Simulation summary

| crystal | symmetry | case | method | lowest optical phonon at the zone centre (negative if imaginary) [cm⁻¹] |
|---|---|---|---|---|
| SiSn | Fmmm | -2.4% biaxial strain in the (010) plane | PBEsol | 55.77 |
| ordered In0.5Al0.5P | P-4m2 | -0.5% uniaxial strain along [110] | PBE | 101.1 |
| 2H-WSe2 | P63/mmc | -1% biaxial strain in the (0001) plane | GFN1-xTB (tight binding) | 24.03 |
| Zn3Sc2O6 | R3m | - | SevenNet-l3i5 (machine-learned potential) | 63.27 |